Crystal; Space group; System; Theory; Remark; Result
Nb3HfSr4O12; P-1, no. 2; -; SevenNet-0 (machine-learned potential); -; "transverse speed of sound in a polycrystal 3.085 km/s; elastic Debye temperature 431.5 K"
vacancy-ordered double perovskite Rb2WCl6; Fm-3m; neutral Cl vacancy, 36-atom cell, from the pure elements; vdW-DF-cx; doubtful: it includes the strain energy of another functional's geometry; defect formation energy 3.8 eV
Si6C5Ge; P1, no. 1; neutral vacant C site (VC) (site 1 of 5), 24-atom host supercell, chemical potentials taken from the elemental phases; DFT-LDA; doubtful: it includes the strain energy of another functional's geometry; defect formation energy 1.3 eV
TiNiGe2; Pmn21; (010) surface, 11.5 Å film; MACE-MPA-0 (machine-learned potential); -; surface energy 1.1 J/m²